According to GGA-PBEsol, neutral interstitial O (Oᵢ) in Al₄Hf₃C₆ in R-3m, #166 (52-atom cell, μ_i = μ_i(pure element)) has a formation energy of -0.68 eV. According to GGA-PBEsol, neutral interstitial H (Hᵢ) in BCT-ZnO (32-atom supercell, Zn-rich conditions) (remark: doubtful: it includes the strain energy of another functional's geometry) has a formation energy of 0.47 eV.